Calculated properties

Ti₂Pd₂Cu intermetallic (Cmcm), (110) face | DFT-r2SCAN | WF 3.98 eV
AlPO₄ (P2₁) | DFT-r2SCAN | volumetric mass density 2.20 g/cm3 | decomposition energy ΔEd (compound minus competing phases) 10 meV per atom | cohesive energy 5.91 eV atom⁻¹ [measured: AlPO4 (phase not stated): density 2566 kg/m³ (298 K)]
strontium nickel oxide (SrNi₄O₈) (R3̄m) | DFT-HSE06 | formation energy -1.26 eV atom⁻¹
Ti₄TaRe intermetallic (P4/mmm) | DFT-r2SCAN | bulk elastic modulus 146 GPa
Ti₃Nb₁₃ intermetallic (Amm2) | DFT-r2SCAN | atomic volume 17.9 Å³/atom
PbMo6Se8 (R-3) | PBEsol+DMFT at 600 K with a fixed double counting | minimum of the magnetic-ion character at the VBM and at the CBM (DMFT, 0 if gapless or if the gap is set by a wide band) 0.00 %
orthorhombic MgGeN2 (Pna21) | AFQMC on cohesion (with the RPA's size correction) | auxiliary-field QMC cohesive energy E_coh 4.578 eV atom⁻¹ | relative correlation contribution to the cohesive energy 45 %
AlAgSiO₄ (P6₃) | PBE0 | atomic volume 13.4 Å³/atom
cesium silver selenide (CsAg₃Se₂) (C2/m) | DFT-r2SCAN | volumetric mass density 6.43 g/cm3 | decomposition energy ΔEd (compound minus competing phases) -18 meV per atom | cohesive energy 2.93 eV atom⁻¹
lithium manganese titanium oxide (Li₂Mn₃TiO₈) (C2/m) | r2SCAN+U | atomic volume 10.3 Å³/atom
AlTi2O5 (Cmc21) | PBEsol+DMFT at 600 K | minimum of the magnetic-ion character at the VBM and at the CBM (DMFT, 0 if gapless or if the gap is set by a wide band) 65 %
calcite-type MgCO₃ | diffusion Monte Carlo on cohesion (with LDA's fixed nodes) | DMC atomization energy per atom 5.73 eV atom⁻¹ [measured: cohesive energy 2707.7 kJ/mol (enthalpy of atomisation at 298 K)]